Calculated properties

bare Mo(110) surface, MoO2Cl2 adsorbed on a full inhibitor layer of trimethoxy(phenyl)silane (bound by SiPh(OMe)3 → SiC9H13O3* + ½ H2; 1.3 per nm²), 10 Pa gas pressure, 1.54 nm² cell; transition-state theory on rev-vdW-DF2//r2SCAN+rVV10 (remark: not checked against measurements; with estimated vibrations); log10(equilibrium coverage) of the molecularly adsorbed species at 400 °C, as a fraction of sites and with reactions neglected 0.0
gas-phase reaction Fe(CO)4(NMe3) → Fe(CO)3(NMe3) + CO; a collision-limit estimate on CCSD(T)//PBE0-D3(BJ) (remark: not checked against measurements; a ground state's spin is unsure; a large T1 diagnostic; the program warned about an electronic state); log10 of the upper limit to the high-pressure-limit rate constant (s⁻¹) at 200 °C 5.2; log10 of the upper limit to the high-pressure-limit rate constant (s⁻¹) at 300 °C 7.7; log10 of the upper limit to the high-pressure-limit rate constant (s⁻¹) at 400 °C 9.4
*CHCHCC(C)O → *CCHCC(C)O + *H over Ir(211); harmonic transition-state theory on rev-vdW-DF2 (remark: this method missed its lab check on barriers); log10 k<sub>fwd</sub> (s⁻¹) at 200 °C 5.3; log10 k<sub>fwd</sub> (s⁻¹) at 300 °C 6.7; log10 k<sub>fwd</sub> (s⁻¹) at 400 °C 7.7; 300 °C reverse rate constant per site at unit coverages, log10(k/s⁻¹) 5.7
alpha-Al2O3 (R-3c), C on O's site next to N on O's site, charge 0, spin 1/2, about C1 symmetry, nucleus: C with 1 N at 1.54 Å and 3 Al at 1.94 to 2.04 Å, part of the defect and with the most spin; HSE06; ¹³C hyperfine tensor eigenvalue with the smallest absolute value -11.3 MHz; intermediate-magnitude principal value of the ¹³C hyperfine tensor -12.8 MHz; ¹³C hyperfine tensor eigenvalue with the largest absolute value 172 MHz; core spin-polarisation contribution to the ¹³C Fermi contact term -69.2 MHz
Co_6 cluster on α-cristobalite SiO<sub>2</sub>(101) with 4.9 Si-CH<sub>3</sub> groups per nm², lowest-energy geometry found, no chemical reaction with the support; r2SCAN+rVV10 (remark: this method missed its lab check; rests on an intact structure that is metastable against reacting with the surface; the reference is hcp Co, though this method puts fcc lower); energy per atom relative to the bulk metal 2.35 eV
reaction Ru(dmbd)* → Ru* + dmbd* on Ru(10-15), dmbd: 2,3-dimethylbutadiene; harmonic transition-state theory on optB88-vdW//rev-vdW-DF2 (remark: the same calculation in rev-vdW-DF2 missed its lab check on barriers); log10 k<sub>fwd</sub> (s⁻¹) at 200 °C 8.8; log10 k<sub>fwd</sub> (s⁻¹) at 300 °C 9.5; log10 k<sub>fwd</sub> (s⁻¹) at 400 °C 10.0; 300 °C reverse rate constant per site at unit coverages, log10(k/s⁻¹) 7.4
B-doped Rh(100) (one substitutional B in the topmost layer), boron relaxes away from the ideal site; r2SCAN+rVV10 on rescaled rev-vdW-DF2 geometries (remark: the same calculation in rev-vdW-DF2 missed its lab check on pure metals); substitution energy of B for Rh (B referenced to gas-phase BH<sub>3</sub> minus 3/2 H<sub>2</sub>, Rh to solid Rh) -1.25 eV; energy of segregation from the corresponding site 3.7 Å deep to this site (negative if favorable) -1.49 eV
Si(111), with one OH on each top Si atom, etch step (*Si)3Si(OH) + HF(g) → (*Si)3SiF + H2O(g) (HF replacing OH), lateral cell area of 1.15 nm²; HSE06-D3(BJ)//r2SCAN+rVV10 (remark: r2SCAN+rVV10 missed its lab check on barriers); intrinsic activation energy (relative to the adsorbed reactant) 0.91 eV; transition state energy with respect to the separated reactants 0.18 eV; reverse activation energy from the adsorbed products 0.68 eV
the aqueous cleavage of the Ti-N bond of Ti(OOH)(OH)2-NHTi(OH)3 (a cluster model of titanium nitride in peroxide) by HO2⁻ (keeping its O-O bond), 3 further explicit waters, etchant at 1 mol/L, a path on which the metal first binds the new group; r2SCAN-D4/SMD//B3LYP-D4 (remark: this method missed its lab check; the change with temperature is unreliable; the metal has fewer neighbors than in many solids, so may react far more easily than its film; the metal may hold too few waters; ωB97M-V's barriers on metals are below measured ones; forms with a further bridge, which can be much lower, were left out); lg(k/s⁻¹) per bond from Eyring theory at 80 °C and c(etchant) = 1 mol/L 9.2
unimolecular decomposition of AsOF<sub>2</sub>(g) to AsF<sub>2</sub>(g) and O(g); B2GP-PLYP-D3(BJ)//ωB97X-D3(BJ) (remark: not checked against measurements); dissociation energy at 0 K 3.18 eV
gaseous TaClBr2, name: dibromochlorotantalum; CCSD(T)//ωB97X-D3(BJ) (remark: not checked against measurements; a ground state's spin is unsure); ionisation energy (vertical) 7.50 eV; adiabatic IE 7.30 eV; vertical electron affinity (VEA) 1.38 eV; EA (adiabatic) 1.61 eV
Ca-doped SrTiO<sub>3</sub> perovskite (4 Ca replacing Sr per 8 f.u.), single SQS, (110) film under 0% biaxial strain, space group Pm, pseudocubic axes a ≤ b; PBEsol (remark: not checked against measurements; for one orientation of the dopants); lattice parameter along the a axis 3.830 Å; lattice parameter b 3.901 Å; unit-cell dimension c 3.863 Å; volume per formula unit 57.71 Å³
wurtzite-structure AlN with 8.33% of its cation sites occupied by Gd, (0001) film, ε<sub>xx</sub> = ε<sub>yy</sub> = +2%, single SQS cell (Al<sub>44</sub>Gd<sub>4</sub>N<sub>48</sub>), single ferroelectric domain; r2SCAN+rVV10 (remark: not checked against measurements); C11 325 GPa; C12 115 GPa; C13 109 GPa; C33 289 GPa; C44 115 GPa
rutile SnO2 (P42/mnm), Ga on Sn's site, charge 0, spin 1/2, about C2v symmetry, nucleus: Ga with 6 O at 1.90 to 2.20 Å, part of the defect, 2.2 Å from the atom with the most spin; PBEsol on HSE06 geometries; ⁶⁹Ga quadrupolar coupling constant C<sub>Q</sub> -7.91 MHz; atomic spin population (Voronoi partitioning) -0.006 electrons
β-trisilicon tetranitride, substitutional osmium on the silicon site, net magnetization 0 μB (q = 0), 1 μB (q = -1); DD-r2SCAN (remark: the carrier changes its orbital on the way; such barriers missed their lab check, and real ones can be far lower); Marcus-theory energy barrier to electron capture, initial charge 0 1.37 eV
amorphous InGaZnO<sub>4</sub> with a low mass density of 5.53 g cm⁻³, In atom (bonded to 5 O; 3.23 Å from the defect) at interstitial H (charge +1; as a hydroxyl; nearest metals Ga at 2.3 Å, In at 2.8 Å, In at 2.9 Å, In at 3.2 Å and In at 3.3 Å); r2SCAN (remark: not checked against measurements; a learned potential made the glass; without the cell's charged background, about 0.2 eV higher per unit of positive charge; with the core hole its sign may differ); initial-state In 1s core-level binding energy shift relative to the In average in the defect-free film -0.08 eV; initial-state In 1s core-level binding energy shift relative to the same atom in the defect-free structure 0.17 eV
TaCl5 adsorbed on bare C54-TiSi2(001), coverage 0.64 per nm², intact; optB88-vdW (remark: not checked against measurements; the thin slab distorts; the surface is metastable, as it has a lower form; at best metastable, as a reacted form is lower in r2SCAN+rVV10); binding energy to the surface (negative if bound) -4.85 eV
an O vacancy with added NH near the interface of amorphous HfO2 on amorphous InGaZn4O7, 0.2 Å into the amorphous HfO2 from interface 1; HSE06 (remark: one site in one model; the defect moves or rebonds away from this site; a lower structure may be missing; includes a wider rearrangement of the stack; not checked against measurements); E<sub>b</sub> (positive if bound) relative to an isolated NH radical at fixed charge +2 0.66 eV
gas-phase reaction GaEt3(OH2) → GaEt3 + H2O; a collision-limit estimate on ωB97M(2)//PBE0-D3(BJ) (remark: not checked against measurements; at the collision or kT/h limit); log10 of the upper limit to the high-pressure-limit rate constant (s⁻¹) at 300 °C 13.1
rutile TiO2 with 1 Zr for Ti in 16 formula units, stress-free, space group Fmmm, the ideal rutile cell's axes a ≤ b; r2SCAN+rVV10 (remark: this method missed its lab check; functionals disagree on whether it's polar; its symmetry isn't settled; undoped rutile TiO2 comes out much too soft); soft-mode frequency ω<sub>s</sub> in the a direction 16 cm-1; soft TO mode frequency for E ∥ b 16 cm-1; soft-mode frequency (E ∥ c) 23 cm-1; a-axis soft-mode contribution normalized to the a-axis ionic dielectric constant 0.77; relative contribution of the soft mode to the lattice dielectric constant along b 0.77; c-axis soft-mode contribution normalized to the c-axis ionic dielectric constant 0.87
amorphous In-Ga-Zn oxide (In:Ga:Zn = 4:2:3), Zn atom (bonded to 4 O; 3.83 Å from the defect) at an O vacancy (charge +2; the missing O was bonded to 1 In, 1 Ga and 1 Zn; nearest metals Zn at 2.2 Å, In at 2.2 Å, Ga at 2.3 Å, Zn at 3.3 Å and In at 3.4 Å); r2SCAN (remark: not checked against measurements; a learned potential made the glass; without the cell's charged background, about 0.2 eV higher per unit of positive charge; with the core hole its sign may differ); initial-state Zn 1s core-level binding energy shift relative to the Zn average in the defect-free film -0.54 eV; initial-state Zn 1s core-level binding energy shift relative to the same atom in the defect-free structure -0.67 eV
free-standing HfO<sub>2</sub> slab (parent phase: polar orthorhombic Pca21, orientation: (011), cation layers: 8), P ∥ c, 1 H<sub>2</sub>O(ads) per face, 37 Å² cell; r2SCAN+rVV10 (remark: not checked against measurements); average bond length of 2-fold coordinated O at the negative polar surface 2.02 Å; average Bader charge of O bonded to 2 cations at the negative polar face -1.27 e; average bond length of 3-fold coordinated O at the negative polar surface 2.08 Å; average Bader charge of O bonded to 3 cations at the negative polar face -1.29 e; average cation–OH bond length for 1-fold coordinated OH on the negative polar surface 1.95 Å; mean Bader charge on OH bonded to 1 cation at the negative polar face -0.63 e
cubic W (wolfram) (Im-3m), substitutional aluminum atom; LAK + defect scattering theory (remark: spin-orbit coupling would change it); specific residual resistivity (dilute limit) 12.1 μΩ cm per at.%
the aqueous equilibrium [Ga(NH3)2(H2O)4]³⁺ + NH3 ⇌ [Ga(NH3)3(H2O)3]³⁺ + H2O; ωB97M-V/SMD//B3LYP-D4 with 12 explicit outer waters (remark: this method missed its lab check; the method's mean absolute error on like measurements is 1.8 log units); log₁₀ K<sub>bind</sub> (25 °C) 3.6; Δ<sub>r</sub>G° at 25 °C -20.7 kJ mol⁻¹
sulfur at the coincidence-lattice interface of rhodium (111) with the nitrogen-terminated (0001) face of WC-type TaN, area per solute 1.00 nm², supercell with 16:13 surface cells, rotation angle 13.9°, in-plane strains in TaN of 1.5% and 1.5%; r2SCAN (remark: not checked against measurements; an idealized interface, with no sites tried inside the TaN); lowest segregation energy, referenced to a substitutional site in bulk Rh (negative values favour segregation) -1.30 eV
B2 RuAl (Pm-3m), vanadium (V, which isn't a vacancy) on Al's site; PBEsol (remark: not checked against measurements); relaxation volume ΔV<sub>rel</sub> -0.4 Å³; dE_f/dε for biaxial strain in the (001) plane, tension positive 6 meV/%; strain coefficient of the formation energy for uniaxial stress along [100], tension positive 2 meV/%
one H atom on free-standing monolayer h-BN with a four-atom hole (one N and its three neighbours) whose 6 rim atoms are replaced by O, where it lands; rev-vdW-DF2 on r2SCAN+rVV10 geometries; net spin moment 1 μB
a-In-Ga-O (In:Ga = 3:1) containing an Cl_i defect, at a site where it rests at charge -1 as a chloride ion, with Cl bonded to In at 2.54 Å, In at 2.60 Å, Ga at 2.61 Å, In at 2.91 Å, In at 2.96 Å, Fermi level at the conduction band minimum, against ½Cl2; HSE06 (remark: a learned potential made the glass; not checked against measurements; one site in one model); energy required to form the defect in charge state -1 0.08 eV
3-layer stack of MoSi2N4 in AbBcBbA BcCaCcB CbBaBbC stacking, atomic planes listed from the bottom, A/B/C for anions and a/b/c for cations; r2SCAN+rVV10; in-plane lattice constant held at the single-layer value 2.891 Å
Si-terminated IrSi(011) bearing a CO adlayer (axes b < a < c), simulation cell of 1.57 nm² in the surface plane; r2SCAN+rVV10//rev-vdW-DF2 (remark: not checked against measurements; lies above a mixture of thinner and denser layers in rev-vdW-DF2); mean adsorption energy (per adsorbate, negative for favorable adsorption) at a surface density of 6.4 nm⁻² -1.40 eV; mean adsorption energy (per adsorbate, negative for favorable adsorption) at a surface density of 7.6 nm⁻² -1.30 eV
gaseous ZrCl4(py), name: tetrachloro(pyridine)zirconium; PBE0-D3(BJ)//ωB97X-D3(BJ) (remark: not checked against measurements); ionisation energy (vertical) 9.97 eV; adiabatic IE 9.32 eV; vertical electron affinity (VEA) 1.19 eV; EA (adiabatic) 1.57 eV; anion VDE 2.30 eV
2H-WSe2 (P63/mmc), interstitial Zn; HSE06 (remark: a lower state may be missing; this method missed its lab check); (+2/+1) double donor level above the valence band 0.51 eV; (+2/+1) double donor level below the conduction band 1.01 eV; (+1/0) donor level above the valence band 0.86 eV; donor ionization energy (+1/0) 0.65 eV